derived from the RPA on formation and cohesion (on r²SCAN's orbitals) gives orthorhombic FeCo2Al8 (Immm, No. 71) a RPA heat of formation per unit mass of 0.808 kJ/g. derived from the RPA on formation and cohesion (on r²SCAN's orbitals) predicts that trigonal Rb2LiSc3S6 (P-3m1, No. 164) has a RPA heat of formation per unit mass of 4.597 kJ/g.